First-principles data

We ran HSE06 on Ca2ZnN2 in I4/mmm and found that its hole density-of-states effective mass (HSE06) is 1.45 m₀, its minimum effective mass of holes over all directions at the HSE06 level is 0.78 m₀, its m_h* in the heaviest direction (HSE06) is 3.59 m₀, its HSE06 minimum direct VB1–VB2 splitting near the VBM is 0.02 eV, its assured hole Fermi surface complexity factor (HSE06) is 1.6 and its assured hole density-of-states effective mass (HSE06) is 1.45 m₀.